[r²SCAN+rVV10//rev-vdW-DF2] SiH4 on CH3-covered C54 TiSi2(111) (Si-terminated, initially 10.3 CH3/nm²), supercell area of 1.36 nm² (remark: the same calculation in rev-vdW-DF2 missed its lab check on clean surfaces; the surface itself rearranges; a pose with a barely broken bond is lower; an adsorbed state may be short-lived; the layer has a lower arrangement that the search missed; may include a further rebuilding of the surface): coverage-induced change in adsorption energy from the clean surface (positive if weaker) = -0.03 eV
[HSE06] rutile (titanium dioxide), Mo substituting for Ti, charge 0, spin 1, about C2h symmetry, nucleus: O with 2 Ti at 1.96 to 1.97 Å and 1 Mo at 1.99 Å, 1.99 Å from the atom with the most spin, mean of 2 alike: spin-up minus spin-down p occupation in the atom's PAW sphere = -0.003 electrons
[r²SCAN+rVV10] HfO2:Y,V (3.12 and 3.12 cat%, respectively) in the monoclinic P21/c phase, stress-free, Hf30YVO64 SQS supercell, one configuration (remark: not checked against measurements): pseudocubic lattice parameter, shortest axis = 5.089 angstrom, intermediate edge length of the pseudocubic cell = 5.182 angstrom, length of the longest pseudocubic cell edge = 5.260 angstrom
[RPBE-D3//r²SCAN+rVV10] InMe3 adsorbed on GaN(10-10), with one F on each top Ga and one H on each top N, undissociated, 1.01 molecules/nm² (remark: not checked against measurements; at best metastable, as a reacted form is lower in r2SCAN+rVV10): binding energy to the surface (negative if bound) = -0.68 eV
[LAK on r²SCAN geometries] a-In–Ga–Zn–O with cation ratio In:Ga:Zn = 2:3:1, O vacancy holding one H (charge 0; as H on metal; the missing O was bonded to 3 In; nearest metals In at 2.0 Å, In at 2.1 Å, Ga at 2.4 Å, In at 2.6 Å and Ga at 3.1 Å) (remark: not checked against measurements; a learned potential made the glass; it may ionize in a larger cell; this form is never the stable one in HSE06): rms EPR linewidth ΔB_rms (whole pattern, In, Ga and H hyperfine structure) = 122.9 mT, residual In, Ga and H hyperfine-induced ESR width without the dominant nucleus (SD of the full spectrum about its centre) = 29.0 mT, spin delocalization (participation ratio, fraction of the ~170-atom cell) = 0.032
[RPBE//rev-vdW-DF2] SiH3SiH2SiH2 adsorbed on Si-terminated CoSi2(111) precovered with 3.6 CO per nm², 1.12 nm² cell (remark: the same calculation in rev-vdW-DF2 missed its lab check on clean surfaces; a pose with a barely broken bond is lower; an adsorbed state may be short-lived): coverage-induced change in adsorption energy from the clean surface (positive if weaker) = 0.46 eV
[r2SCAN] a-In-Zn-O (cation ratio In:Zn = 1:2), Zn atom (bonded to 4 O; 2.99 Å from the defect) at an O vacancy holding two H (charge +2; as one H on metal and a hydroxyl; the missing O was bonded to 2 In and 2 Zn; nearest metals In at 2.1 Å, Zn at 2.1 Å, Zn at 2.4 Å, In at 2.8 Å and Zn at 3.0 Å) (remark: such values missed their lab check; a learned potential made the glass): ⁶⁷Zn C_Q = 30.5 MHz, η_Q = 0.76
[rev-vdW-DF2] surface reaction N2H4(ads) → 2 NH2(ads) on Mo(110) with CH2CHCHCH2 preadsorbed at a coverage of 1.8 nm⁻², supercell area of 1.12 nm² (remark: the layer has a lower arrangement that the search missed): d(N–N) at the saddle point for the bond being cleaved = 1.75 angstrom, transition-state imaginary-mode wavenumber with immobile slab atoms, sign dropped = 564 cm-1, net adsorbate charge at the transition state from Bader analysis = -0.19 e, ZPE(TS) − ZPE(reactant state) = -0.08 eV
[HSE06] bixbyite In2O3 [Ia-3], Zr on In's site next to interstitial F, charge +1, spin 1/2, on the In site with 6 O at a mean 2.19 Å, about C1 symmetry, nucleus: In with 6 O at 2.09 to 2.23 Å, 2.13 Å from the atom with the most spin (remark: a lower, rearranged state exists; the isotropic part lacks core polarization): principal ¹¹⁵In hyperfine coupling constant of smallest magnitude = -92.3 MHz, ¹¹⁵In A-tensor principal component (middle in magnitude) = -94.7 MHz, largest-magnitude principal value of the ¹¹⁵In hyperfine tensor = -100 MHz
[rev-vdW-DF2] hydroxylated α-Al2O3(0001), with 15.3 bridging OH per nm², band of the C-O stretch of CO bonded to Ru (the lower in wavenumber of 2 such; one mode per cell) at the reacting site after the step Ru(dmbd)(CO)3 → Ru(dmbd)(CO)2* + CO (dmbd = 2,3-dimethylbutadiene), 1.4 nm² cell (remark: not checked against measurements; the product may have lower forms): infrared intensity I_⊥ (per cell, field perpendicular to the surface plane) = 0.0 km/mol
[r²SCAN+rVV10] Ru(0001) surface with a 1/4 ML p(2×2) oxygen adlayer in hcp hollow sites, surface Ru atom (bonded to H and 9 Ru, and to Si of the adsorbate; 1.2 Å below the adsorbate-free surface's top heavy atom) beside intact adsorbed SiH2, at a coverage of 0.99/nm² (remark: a bond of the surface opens): interatomic distance between bonded Ru and H atoms = 1.71 angstrom, minimum Ru–Ru bond length = 2.60 angstrom, maximum Ru–Ru bond length = 2.72 angstrom, Ru–Si(ads) bond length = 2.51 angstrom
[PBEsol on r²SCAN geometries] clean TiN(100) after replacing N with 2 O at 1.4 nm⁻², recoil ejection of TiO from the surface, whole TiO group kicked away from the surface along its normal, ligands shared with neighbours included, 4 Ti-N and 4 O-Ti surface bonds, Ti 2.24 Å below the topmost atom, 0.71 nm² slab cell at 0 K (remark: not checked against measurements): unrelaxed removal energy of neutral TiO (all atoms fixed) = 13.86 eV
[r²SCAN on r²SCAN+rVV10 geometries] bare Ir(111), Cl atom (bonded to Ge) of intact adsorbed GeCl4, coverage 0.98 per nm² (remark: partly dissociated, with a bond stretched by over 18%; at best metastable, as a reacted form is lower): ground-state Bader charge of Cl = -0.47 e
[r2SCAN] a-Ga-Zn-O (cation ratio Ga:Zn = 1:5), O atom (bonded to 3 Ga; 3.57 Å from the defect) at an O vacancy holding one H (charge -1; as H on metal; the missing O was bonded to 1 Ga and 3 Zn; nearest metals Ga at 1.6 Å, Zn at 1.8 Å, Zn at 2.1 Å, Zn at 2.7 Å and Ga at 3.2 Å) (remark: not checked against measurements; a learned potential made the glass; metals trap two of the electrons, and in HSE06 such forms are almost never as stable as charge +1; without the cell's charged background, about 0.2 eV higher per unit of positive charge; with the core hole its sign may differ): initial-state O 1s core-level binding energy shift relative to the O average in the defect-free film = -0.10 eV, ΔE_B(O 1s, initial state) with respect to the same site in the defect-free cell = -0.38 eV
[G0W0@ωB97X-D3(BJ)//ωB97X-D3(BJ)] gaseous GaMe2(CH2Ph), name: (benzyl)dimethylgallium: E_B of occupied level 1 (numbered from the HOMO, degenerate levels grouped) = 8.1 eV
[LDA] bilayer of GaSe-type GaInSe2 (Se-Ga-In-Se from the bottom) on ZrSe2 in AbC BccB stacking, site letters run upward, cations lowercase and anions uppercase, layers constrained to equal in-plane lattice constants (remark: not checked against measurements): energy relative to AbC AbbA stacking = 32.49 meV per unit cell, interlayer separation measured between the facing planes of atoms = 3.058 angstrom, electrostatic potential step Δφ across the slab (vacuum above minus below) = -244.7 mV, rigid-layer shear (C) mode frequency = 10.5 cm-1, rigid-layer breathing mode frequency = 28.6 cm-1
[HSE06] zinc-blende ZnSe [F-43m], Ba on Zn's site: lower limit of the stable charge states = 0.00 e
[HSE06 on r²SCAN geometries] a-Ga-Zn-O (cation ratio Ga:Zn = 5:1), Zn atom (bonded to 3 O and 1 H; to 4 O without the defect; 1.79 Å from the defect) at an O vacancy with one H 2.2 Å away (charge -1; as H on metal; the missing O was bonded to 2 Ga and 1 Zn; the metals nearest to the vacant site are Ga at 1.6 Å, Ga at 1.7 Å, Zn at 2.4 Å, Ga at 3.0 Å and Ga at 3.1 Å) (remark: such values missed their lab check; a learned potential made the glass; metals trap two of the electrons): ⁶⁷Zn C_Q = -25.7 MHz
[r2SCAN] Au on Si's site near the interface of pseudomorphic Si0.75Ge0.25 on Si(001), 2.0 Å into the Si from interface 1, at a site bonded to 4 Si, Fermi level at the VBM of Si0.75Ge0.25, against fcc Au and Si (remark: one site in one model; not checked against measurements): defect formation energy in charge state +2 = 2.03 eV, defect formation energy in charge state +1 = 1.70 eV, defect formation energy in charge state 0 = 1.65 eV, defect formation energy in charge state -1 = 1.87 eV, defect formation energy in charge state -2 = 2.54 eV
[transition-state theory on r²SCAN+rVV10] amorphous SiO2 with 4.1 F per nm², etch step (*O)2SiF2 + HF(g) → (*O)SiF3 + *OH (HF breaking the Si-O back bond; once the site has reacted with 1 HF), at the Si that starts bonded to F at 1.56, F at 1.57, O at 1.60 and O at 1.60 Å, whose 1.60 Å bond breaks, 1.45 nm² cell (remark: this method missed its lab check on barriers; one patch of a glass that a learned potential made; one site of one small amorphous model; the surface is metastable, as it has a lower form): log10 of the elementary-step rate per free surface site in s⁻¹ from the gas at p = 1 Torr and T = 25 °C = -8.5, log10 of the elementary-step rate per free surface site in s⁻¹ from the gas at p = 1 Torr and T = 250 °C = -4.0, log10 of the elementary-step rate per free surface site in s⁻¹ from the gas at p = 1 Torr and T = 600 °C = -1.6, log₁₀ of the surface reaction rate constant k (s⁻¹) from the adsorbed state at 25 °C = -5.2, log₁₀ of the surface reaction rate constant k (s⁻¹) from the adsorbed state at 250 °C = 2.1, log₁₀ of the surface reaction rate constant k (s⁻¹) from the adsorbed state at 600 °C = 6.0
[optB88-vdW on rev-vdW-DF2 geometries] uncoated MgO(100) substrate, ordered monolayer of the thiol C8H18S (R-SH → RS* + H*, R = octyl, H* on a surface anion), 3.25 molecules per square nanometre, with 2 in the computational cell (remark: not checked against measurements; protons moved, so the layer isn't quite the equation's product): SAM formation energy per molecule vs the unfunctionalized surface and gas-phase precursor (negative if exothermic) = -1.43 eV
[RPBE + transition-state theory with a kT/h prefactor] regular Si-O bond near the interface of HfO2/SiO2 on Si0.75Ge0.25(001) strained to Si, 1.7 Å into the amorphous SiO2 from interface 1, the upper (001) face of Si0.75Ge0.25 against SiO2, total charge 0, reaction: among the atoms of Si-O + H2, a step that breaks Hf-H and H-H and forms O-H and Si-H (remark: one path at one site in one model; a more direct path may be much lower; not checked against measurements): log10 k_f (k_f in s⁻¹, ZPE-corrected) at 125 °C = -24.0, log10 k_f (k_f in s⁻¹, ZPE-corrected) at 400 °C = -8.7, zero-point-corrected log10 of the reverse reaction rate in s⁻¹ at 125 °C = 3.5, zero-point-corrected log10 of the reverse reaction rate in s⁻¹ at 400 °C = 7.5
[HSE06 ΔSCF on r²SCAN+rVV10 geometries] HfO2(-111) (monoclinic, hydroxylated, 2.3 terminal OH nm⁻² + 2.3 bridging OH nm⁻²), surface Hf atom (bonded to 6 O, and to N of the adsorbate; 1.5 Å below the adsorbate-free surface's top heavy atom; one of 2 alike) beside the adsorbed product of the step O-Hf(NEtMe)3* + O → O-Hf(NEtMe)2(NMeCHMe)* + OH (earlier: Hf(NEtMe)4 binds at O-H and loses NEtMe as HNEtMe), at a coverage of 0.76/nm² (remark: its lab check passed, but had no case like this; its calibration, in a metal, may not carry over; the product may have lower forms; less sure, as electrons probably drifted into a level that the hole pulls down; less sure for a transition metal in a compound): Hf 4f7/2 binding energy (referenced to the vacuum level of the adsorbate-free surface, calibrated to one measured line) = 21.17 eV
[r²SCAN with semicore states] a-Ga-Zn-O (cation ratio Ga:Zn = 1:2), Zn atom (bonded to 4 O at 1.91 to 2.11 Å) (the lower in coupling of 2 such), defect-free, melt-quenched sample 5 (remark: such values missed their lab check; a learned potential made the glass): ⁶⁷Zn C_Q = -18.7 MHz
[HSE06-D3(BJ)//r²SCAN+rVV10 with a ωB97M-V cluster correction] otherwise hydrogen-covered germanium (001)-(2×1) surface, reaction H* + Cl* → HCl(g) (recombinative desorption) at neighbouring atoms of two dimers in one row (Ge-H and Sn-Cl), 2.56 nm² supercell (remark: not checked against measurements): E_rxn to fully separated products = 2.25 eV
[LAK on r²SCAN geometries] a-In–Ga–Zn–O with cation ratio In:Ga:Zn = 1:2:1, Ga atom (bonded to 4 O; 3.79 Å from the defect) at an O vacancy (charge +2; the missing O was bonded to 2 In, 1 Ga and 1 Zn; nearest metals In at 2.3 Å, In at 2.5 Å, Ga at 2.5 Å, Zn at 2.5 Å and In at 3.3 Å) (remark: such values missed their lab check; a learned potential made the glass): ⁷¹Ga QCC (C_Q) = 13.3 MHz
[r²SCAN with HSE06 band edges] YAG (YAG), Pd substituting for Y (remark: less sure for a partly filled d or f shell; the carriers may be the host's own; a charge may not be stable; the host's gap may be too narrow): (+2/+1) level relative to the valence band maximum = 0.59 eV, (+2/+1) level's depth below the conduction band minimum = 5.66 eV
[ωB97M-V//ωB97X-D3(BJ)] gas-phase oxidative addition MoCp2 + CH3OH → MoH(CH3O)Cp2 (remark: this method missed its lab check on transition metals' reaction enthalpies): reaction Gibbs free energy (T = 100 °C, p = 1 bar) = -5.6 kJ/mol, reaction Gibbs free energy (T = 200 °C, p = 1 bar) = 13.0 kJ/mol, reaction Gibbs free energy (T = 300 °C, p = 1 bar) = 31.4 kJ/mol
[HSE06] Ga_Hf near the a-HfO2/a-InGaZnO4 interface, 1.7 Å from interface 2 in a-HfO2, coordinated by 6 O (remark: one site in one model; this method missed its lab check): isotropic HFCC (17O) of the atom with the largest spin population, charge state 0 = -76.3 MHz
[RPBE on rescaled rev-vdW-DF2 geometries] Si-terminated hexagonal MoSi2(10-11) surface with one Si atom 2.7 Å below it replaced by Ir (remark: the same calculation in rev-vdW-DF2 missed its lab check on pure metals): formation energy of substitutional Ir on the Si site (referenced to the elemental solids) = 1.12 eV, ΔE_seg (this site minus the equivalent site at 4.5 Å depth) = -0.60 eV
[r²SCAN+rVV10] (2×1)-reconstructed Si(100) surface with each dimer atom capped by a single H, band of the bend of CH bonded to two C (the 3rd highest in wavenumber of 9 such; 2 modes per cell) at the reacting site after the step Si-H* + SiPh(OMe)3 → Si-SiPh(OMe)2* + MeOH, 1.2 nm² surface cell (remark: the product may have lower forms): lowest harmonic normal-mode frequency within the band = 1180 cm-1, highest harmonic frequency in the band = 1206 cm-1
[r2SCAN] interstitial H in amorphous In-W-Zn oxide (In:W:Zn = 3:1:2), charge +1, as a hydroxyl whose O is bonded to Zn at 2.04 Å, In at 2.16 Å, In at 2.18 Å, with the next O 1.91 Å from H (remark: a learned potential made the glass; this method's wavenumbers just missed their lab check): O-H stretching mode frequency (harmonic) = 3582 cm-1, O–H distance = 0.973 angstrom, QTAIM charge of H = 0.58 e